DFT results

Cd2SeS in I-42d
functional: hybrid DFT (HSE06)
theoretical E_gap: 1.8 eV

Mn5Ga6 in No. 12, treated as non-magnetic
functional: DFT (r2SCAN)
ΔHf: 0.3 eV atom⁻¹

CaLaCu4 in Immm
functional: DFT (r2SCAN)
average volume per atom: 20 A^3/atom

SrTa2O6 (strontium metatantalate) in No. 62, (201)-oriented surface
functional: r2SCAN+rVV10
specific surface energy: 1.2 J/m^2